DFT results

r²SCAN gives Ta adatom on fcc Cu(110), one per surface cell (slab cell with in-plane area A = 108 Å^2) a d_Cu-Ta (mean, added atom–substrate bonds) of 2.64 Å.